[HSE] Bi₁₆GeSi₁₁O₄₇(O₂) (space group P1, triclinic): calculated band gap with spin-orbit coupling = 4.62 eV, density = 6.61 g/cm³, energy above competing phases = 26 meV/atom